Simulation summary

When the (110) surface plane of orthorhombic Na2LiGaAs2 [Cmce] (t_film = 9.2 Å) is calculated with PBE0@PBE, the ionization potential is 4.81 eV.
When the (11-20) surface plane of trigonal In3PAsSb [P3m1] (t_film = 4.4 Å) is calculated with DFT (PBEsol), the ionization potential is 5.09 eV.
We ran HSE06@PBE on the (11-20) surface of ferroelectric LiNbO3 [R3c] (7.8 Å film) and found that its ionization potential is 8.36 eV.
We ran PBE0@PBE on a sheet of SnPtS4 [P2/m] (2 layers) and found that its ionization potential is 7.04 eV.
We ran DFT (PBEsol) on the (110) surface plane of tetragonal ordered Sc0.6In0.2Al0.2N [I4mm] (t_film = 6.7 Å) and found that its ionization potential is 3.90 eV.
When the (100) surface plane of tetragonal PbSnSe2 [P4/nmm] (t_film = 8.7 Å) is calculated with DFT-LDA, the ionization potential is 4.75 eV.
We ran r2SCAN+rVV10 on a sheet of trigonal WSSe [P-3m1] (2 monolayers) (remark: doubtful) and found that its ionization potential is 4.54 eV.
When the (010) surface of LaTaO4 [P2/c] (17.0 Å film) is calculated with vdW-DF-C09, the ionization potential is 6.71 eV.
We ran DFT-LDA on the (110) surface plane of tetragonal silver indium selenide (t_film = 6.4 Å) and found that its ionization potential is 5.72 eV.
When the (110) surface plane of zinc-blende aluminum phosphide (t_film = 7.8 Å) is calculated with r2SCAN+rVV10, the ionization potential is 6.03 eV.
We ran HSE06@PBE on the (001) surface plane of scheelite-type silver perrhenate (t_film = 11.3 Å) and found that its ionization potential is 8.44 eV.
When a sheet of ordered Sn0.5Ge0.5CrTe3 is calculated with HSE06 hybrid DFT (remark: doubtful), the ionization potential is 5.26 eV.
We ran HSEsol on the (100) surface plane of orthorhombic GeSi5 [Imm2] (7.8 Å thick hydrogen-passivated film) and found that its ionization potential is 5.16 eV.
When the (110) surface of MgZnO2 [P4/mmm] (10.6 Å film) is calculated with r2SCAN meta-GGA, the ionization potential is 4.64 eV.
We ran DFT (PBE) on the (010) surface of Nb2O5 [Pmmn] (6.4 Å film) and found that its ionization potential is 5.79 eV. In experiments on Nb2O5 (phase not stated), the ionisation energy is 7.79 eV.
We ran PW91 on a sheet of rhombohedral MnBi2Se2Te2 [R-3m] (2 monolayers) and found that its ionization potential is 5.13 eV.